{"formula": "Hg₂CdTe₃", "sg": "P3̄m1", "xc": "MACE-MPA-0 (machine-learned potential)", "heat of formation [eV atom⁻¹]": -0.13}
{"formula": "AgCoMo₂", "sg": "Pmm2", "xc": "PBEsol", "heat of formation [eV atom⁻¹]": 0.36}
{"formula": "AgNi₄Ca₂Sb₃", "sg": "P4̄m2", "xc": "r2SCAN", "heat of formation [eV atom⁻¹]": -0.47}
{"formula": "InMgF₅", "sg": "Immm", "xc": "MS2", "heat of formation [eV atom⁻¹]": -2.79}
{"formula": "Zn₂NiCa₂", "sg": "Immm", "xc": "PET-OMat-S (machine-learned potential)", "heat of formation [eV atom⁻¹]": -0.24}
{"formula": "Cu₄Y₂Sb₅", "sg": "I4/mmm", "xc": "PET-OMAD-S (machine-learned potential)", "heat of formation [eV atom⁻¹]": -0.44}
{"formula": "In₄CdSe₇", "sg": "C2/c", "xc": "PBEsol", "heat of formation [eV atom⁻¹]": -0.44}
{"formula": "Ga₂IrTi₅", "sg": "I4/mmm", "xc": "optB88-vdW", "remark": "doubtful: it includes the strain energy of another functional's geometry", "heat of formation [eV atom⁻¹]": -0.51}
{"formula": "Sn₂V₁₂SiGe", "sg": "Fm3̄", "xc": "r2SCAN", "heat of formation [eV atom⁻¹]": -0.25}
{"formula": "TlFe₇N₂", "sg": "P4/mmm", "xc": "WC", "heat of formation [eV atom⁻¹]": -0.04}
{"formula": "TaGe", "sg": "P6₃/mmc", "xc": "revTPSS", "remark": "doubtful: it includes the strain energy of another functional's geometry", "heat of formation [eV atom⁻¹]": -0.27}
{"formula": "SnBa₃O₄", "sg": "Amm2", "xc": "HSE06", "heat of formation [eV atom⁻¹]": -2.31}
{"formula": "SnCdAg₂Te₄", "sg": "I4̄2m", "xc": "SCAN", "remark": "doubtful: it includes the strain energy of another functional's geometry", "heat of formation [eV atom⁻¹]": -0.21}
{"formula": "Cu₂ThAs₂", "sg": "P3̄m1", "xc": "MACE-MPA-0 (machine-learned potential)", "heat of formation [eV atom⁻¹]": -0.62}
{"formula": "In₂Sr₂S₅", "sg": "Ima2", "xc": "r2SCAN", "heat of formation [eV atom⁻¹]": -1.49}
{"formula": "MgZn7O8", "sg": "Cm", "xc": "r2SCAN", "heat of formation [eV atom⁻¹]": -1.82}